hybrid DFT (HSE06) gives a Ga atom occupying a B lattice site (Ga_B) in Mg2B (#164) (substitution level 1/18) a density of electronic states g(E) within roughly 0.4 eV on either side of the Fermi level of 0.257 states/eV per atom.

hybrid DFT (HSE06) predicts that a neutral Ga vacancy (7-fold site) in BaCo2Ga3 (Cmcm) (24-atom cell) has a density of electronic states g(E) within roughly 0.4 eV on either side of the Fermi level of 0.311 states/eV per atom, a spin polarization near the Fermi level of 1.63 %, a net magnetic moment of the simulation cell (spin only) of 12.96 μB and a maximum site-projected spin moment of 1.849 μB.

WC predicts that a Nb atom occupying an Au lattice site (Nb_Au) in A15 Ta3Au (x_Nb = 25%) has a density of electronic states g(E) within roughly 0.4 eV on either side of the Fermi level of 0.877 states/eV per atom.

DFT (r2SCAN) predicts that a Pt atom occupying a Ni lattice site (Pt_Ni) in Sc3NiZn2 (#12) (substitution level 1/4) has a density of electronic states g(E) within roughly 0.4 eV on either side of the Fermi level of 0.655 states/eV per atom.

vdW-DF2 gives a neutral N vacancy (site 2 of 4) in Hf3Zr5N8 (P-1) (32-atom cell) a density of electronic states g(E) within roughly 0.4 eV on either side of the Fermi level of 0.335 states/eV per atom.

hybrid DFT (HSE06) gives a Se atom occupying an As lattice site (Se_As) in In2GaP2As (#164) (substitution level 1/4) a density of electronic states g(E) within roughly 0.4 eV on either side of the Fermi level of 0.332 states/eV per atom.

DFT (PBEsol) predicts that a neutral Cu vacancy (site 3 of 3) in RuCu3Al8 (C222) (36-atom cell) has a density of electronic states g(E) within roughly 0.4 eV on either side of the Fermi level of 0.423 states/eV per atom.

DFT (r2SCAN) gives La2Cu3Ga (#69) a density of electronic states g(E) within roughly 0.4 eV on either side of the Fermi level of 0.789 states/eV per atom.

BLYP predicts that a neutral Ta vacancy (V_Ta) in LaTa6Sn6 (#191) (periodic cell with 26 atoms) has a density of electronic states g(E) within roughly 0.4 eV on either side of the Fermi level of 0.536 states/eV per atom.

hybrid DFT (HSE06) predicts that a neutral S vacancy (site 2 of 4) in TaNb2ReS8 (Imm2) (24-atom cell) has a density of electronic states g(E) within roughly 0.4 eV on either side of the Fermi level of 0.166 states/eV per atom.

DFT (PBEsol) gives a Co atom occupying a Ni lattice site (Co_Ni) in Li2NiCuO4 (#10) (substitution level 1/4) a density of electronic states g(E) within roughly 0.4 eV on either side of the Fermi level of 0.271 states/eV per atom, a spin polarization near the Fermi level of -20.18 %, a net magnetic moment of the simulation cell (spin only) of 0.776 μB and a maximum site-projected spin moment of 0.482 μB.

HSE12s predicts that Ta3AlB8 (#191) has a density of electronic states g(E) within roughly 0.4 eV on either side of the Fermi level of 0.219 states/eV per atom.

rVV10 predicts that a Mg atom occupying a Sb lattice site (Mg_Sb) in BiSbAs2 (#160) (substitution level 1/7) has a density of electronic states g(E) within roughly 0.4 eV on either side of the Fermi level of 0.205 states/eV per atom.

r²SCAN+SOC predicts that a Sn atom occupying a Ti lattice site (Sn_Ti) (5-fold site) in Ti4N3 (#65) (substitution level 1/16) has a density of electronic states g(E) within roughly 0.4 eV on either side of the Fermi level of 0.499 states/eV per atom.

GAM gives a Ti atom occupying a Mn lattice site (Ti_Mn) (8-fold site) in MnFe5Ge3 (#162) (substitution level 1/4) a density of electronic states g(E) within roughly 0.4 eV on either side of the Fermi level of 0.908 states/eV per atom, a spin polarization near the Fermi level of -43.58 %, a net magnetic moment of the simulation cell (spin only) of 48.64 μB and a maximum site-projected spin moment of 2.755 μB.

DFT (r2SCAN) gives a Cu atom occupying an Au lattice site (Cu_Au) (8-fold site) in Sr3Au3Al2 (#11) (substitution level 1/12) a density of electronic states g(E) within roughly 0.4 eV on either side of the Fermi level of 0.559 states/eV per atom.

vdW-DF2 gives Y10Ga3Sb3 (#189) a density of electronic states g(E) within roughly 0.4 eV on either side of the Fermi level of 0.820 states/eV per atom.

DFT (r2SCAN) predicts that a Cr atom occupying a Fe lattice site (Cr_Fe) in cubic perovskite BaFeO3 (substitution level 1/7) has a density of electronic states g(E) within roughly 0.4 eV on either side of the Fermi level of 0.088 states/eV per atom, a spin polarization near the Fermi level of 55.99 %, a net magnetic moment of the simulation cell (spin only) of 26 μB and a maximum site-projected spin moment of 3.797 μB.

DFT-LDA gives Ca2RhF8 (#12) a density of electronic states g(E) within roughly 0.4 eV on either side of the Fermi level of 0.413 states/eV per atom and a spin polarization near the Fermi level of -53.33 %.

r²SCAN-L gives Mg2La (#194) a density of electronic states g(E) within roughly 0.4 eV on either side of the Fermi level of 1.063 states/eV per atom.

DFT (PBEsol) predicts that a Ga atom occupying a Pt lattice site (Ga_Pt) (site 1 of 2) in Ni3Ti-type TiPt3 (substitution level 1/24) has a density of electronic states g(E) within roughly 0.4 eV on either side of the Fermi level of 0.654 states/eV per atom.

DFT (PBEsol) gives Hf4TiW (#38) a density of electronic states g(E) within roughly 0.4 eV on either side of the Fermi level of 1.308 states/eV per atom and an enthalpy of mixing ΔH_mix from the Cmmm end members Ti5W and Hf5W of 31.46 meV atom⁻¹.

DFT (PBEsol) gives a neutral Ga vacancy (V_Ga) (13-fold site) in LaRh2NiGa4 (#166) (periodic cell with 32 atoms) a density of electronic states g(E) within roughly 0.4 eV on either side of the Fermi level of 0.460 states/eV per atom.

HLE17 predicts that NbPtS4 (#10) has a density of electronic states g(E) within roughly 0.4 eV on either side of the Fermi level of 0.524 states/eV per atom.